First-principles data

According to HSE06 on r²SCAN+rVV10 geometries, a free-standing (110) film of 6 cation layers cut from tetragonal (P42/nmc) Hf0.5Zr0.5O2 (indexed on a 3.6 × 3.6 × 5.2 Å cell, Hf and Zr in alternate planes, with 2 H2O taken up on each face per 26 Å² cell) (remark: the same calculation in r2SCAN+rVV10 missed its lab check; the bare film is only metastable; it may have no barrier to the lower form; only metastable) has an energy change from the bare film (per H2O taken up, negative if favorable) of -1.588 eV.
At the rev-vdW-DF2 level, the reaction CH3CH2CH2CH* → CH3CH2CH2C* + H* on Al/Cu-terminated η2-CuAl(001) (axes b < c < a) (remark: not checked against measurements) shows a reaction energy (each species adsorbed separately) of 0.54 eV.
At the LAK on r²SCAN geometries level, R3m-structured InGaZnO4 with 7.7×10²⁰ Nb atoms per cubic centimeter in place of 6.25% of its In atoms (Ga/Zn layer-ordered crystal, charge-neutral dopants repeated periodically, cell at the pristine-host r2SCAN lattice, dopant site 3m, spin-orbit omitted) (remark: not checked against measurements; another form is close in energy, and other methods may prefer it) shows a share of the conduction band edge on Nb of 5.7 % and a spin splitting of the conduction band edge (minority minus majority) of 0.038 eV.
At the HSE06 ΔSCF level, an O atom (bonded to 3 Al at 1.79 to 1.90 Å; 3.4 Å from the defect's centre; 3.8 Å into the amorphous Al2O3 from the other interface) at an O vacancy (charge +2; 4.4 Å into the amorphous Al2O3 from the interface) in a stack of amorphous Al2O3 on amorphous SiO2 (remark: atoms' shifts narrowly missed their lab check; one small model of the interface; includes a wider rearrangement of the stack) shows a core-level O 1s binding-energy shift (relative to the mean line inside the amorphous Al2O3 without the defect) of 1.18 eV.
At the r²SCAN+rVV10 level, a shorted capacitor of wurtzite AlN (0001) between Pt(111) electrodes (8 cation planes thick, fcc Pt strained to fit the film, single domain, with 1/3 F added for each outermost cation at its top interface, polarized away from the top interface, at the interface that the polarization points toward) (remark: not checked against measurements; an interface reacted) shows a distance from the film's outermost cations to the electrode's first plane of 2.36 Å, a buckling of the electrode's first plane of 0.15 Å, a Bader charge of the nearer half of the electrode of -6.92 e/nm², a mean Bader charge of the film's outermost N of -2.36 e and a greatest height of the film's N beyond its outermost cations of -0.63 Å.
At the r²SCAN+rVV10 level, a top Al atom (originally bonded to 3 O and 3 F) carrying 3 acnac (the surface has 3 F fewer; acnac = 4-iminopent-2-en-2-olate) on fluorinated α-Al2O3(0001), with 15.3 F per nm² (1.37 nm² cell) (remark: a state may be metastable) shows a Bader charge of the Al atom of 2.59 e, a total Bader charge of the ligands of -2.47 e, an outward displacement of the Al atom of 4.66 Å and a number of the Al atom's remaining bonds to the surface of 0.
At the rev-vdW-DF2 level, the band of the bend of NH bonded to three Al (the 2nd highest in wavenumber of 4 such; one mode per cell) at the reacting site after the step N-H* + HfCl4 → N-HfCl3* + HCl on AlN(10-10) passivated with one NH2 group on every outermost Al and one H atom on every outermost N (simulation cell of 0.9 nm²) (remark: the product may have lower forms) shows a harmonic wavenumber of 1001 cm-1.
At the r²SCAN on r²SCAN+rVV10 geometries level, a C atom (in C6H19N3OTa; bonded to 3 H and N; one of 6 alike) of the adsorbed product of the step O-Ta(NMe2)4* + H2O → O-Ta(NMe2)3(OH)* + HNMe2 (earlier: Ta(NMe2)5 binds at O-H and loses NMe2 as HNMe2) on hydroxylated m-HfO2(-111) slab with 2.3 singly coordinated and 2.3 bridge-bonded OH groups per nm² of surface (surface concentration Γ = 0.76 nm⁻²) (remark: the product may have lower forms) shows a Bader charge of C (ground state) of 0.35 e, a Bader charge of C (with the core hole, counting its charge) of -0.74 e, an adsorbate's gain of Bader electrons with the core hole (which overstates the charge transfer) of 0.14 and a range of the initial-state C 1s shifts over the like atoms (highest less lowest) of 0.42 eV.
At the r2SCAN meta-GGA level, O_i diffusion in Ti2AlN [P63/mmc, No. 194] (highest saddle point for diffusion in the (001) plane, O coordinated by 2 Al and 1 Ti) (remark: rough, from a coarse k-mesh) shows a relaxation volume of 5.0 Å³.
At the r2SCAN meta-GGA level, one impact of a neutral 25 eV Ne atom on a-SiO2 with 1.4 free OH/nm² (0 K slab, normal-incidence trajectory whose line lies 0.34 Å from O 0.6 Å under the top and 1.46 Å from Si 1.2 Å under the top) (remark: not checked against measurements; one trajectory, not a mean; a learned potential made the glass) shows a lasting energy change (of the relaxed slab and whatever left it, at rest, over the untouched slab and the free projectile) of 1.69 eV.
According to PBEsol on r²SCAN geometries, vanadium diffusion via vacancies in Ru2Al3 [I4/mmm, No. 139] (occupying the Al lattice site, associated with a missing Al atom) (remark: the same calculation in r2SCAN missed its lab check) has an activation energy of diffusion at a fixed vacancy concentration of 0.89 eV.
According to HSE06 on r²SCAN+rVV10 geometries, non-polar orthorhombic (Pbcn) HfO2 with Ti on 6.25% of the cation sites (clamped to the polar phase's (001) plane at 0% biaxial strain, in its own lowest orientation, one quasi-random Hf30Ti2O64 cell) (remark: not checked against measurements) has a highest filled level relative to the polar Pca21 film's (aligned at the anions) of -0.29 eV and a lowest empty level relative to the polar Pca21 film's (aligned at the anions) of 0.13 eV.
At the r²SCAN-D4//ωB97X-D3(BJ) level, the gas-phase ligand exchange Ir(EtCp)(CO)2 + AlH3 → IrH(CO)2 + AlH2(EtCp) (remark: not checked against measurements) shows a reaction enthalpy at 298 K of 101.6 kJ/mol.
At the harmonic transition-state theory on rev-vdW-DF2 level, the Si2Cl6* → SiCl2SiCl3* + Cl* step on Si-terminated NiSi2(111) at a CO precoverage of 5.2 nm⁻² (A = 1.15 nm²) (remark: this method missed its lab check on clean surfaces' barriers; the surface itself rearranges; may be too fast, as any rise to the separated fragments isn't counted) shows a log10 of the forward rate constant in s⁻¹ (200 °C) of 2.6, a log10 of the forward rate constant in s⁻¹ (300 °C) of 4.2, a log10 of the forward rate constant in s⁻¹ (400 °C) of 5.4 and a log10 of the reaction probability per collision from the gas (300 °C, if the layer doesn't block it) of -7.8.
At the HSE06 hybrid DFT level, a regular Si-Si bond with added NH near the interface of Si4O5N2 on Si(001) (0.1 angstroms inside the Si4O5N2 (amorphous) from interface 2) (remark: one site in one model; a lower state of another sort isn't counted; a lower structure may be missing; the passivant doesn't stay bonded at the defect; the defect moves or rebonds away from this site; not checked against measurements) shows a passivation reaction energy (negative if exothermic) exchanging atoms with N2 molecules and H2 molecules (Fermi level at mid-gap of Si) of -1.23 eV and a passivation reaction energy (negative if exothermic) from NH3, releasing H2 (Fermi level at mid-gap of Si) of -0.12 eV.
According to rev-vdW-DF2, the reaction Mo(C6H6)2(g) + Si2H6(g) → MoSi2(s) + C6H6(g) + 3 C2H2(g) + 3 H2(g) (remark: this method missed its lab check, putting depositions too far uphill) has an electronic reaction energy of 3.75 eV, a reaction free energy with each gas at 1 bar (200 °C) of 0.02 eV, a reaction free energy with each gas at 1 bar (300 °C) of -0.68 eV and a reaction free energy with each gas at 1 bar (400 °C) of -1.38 eV.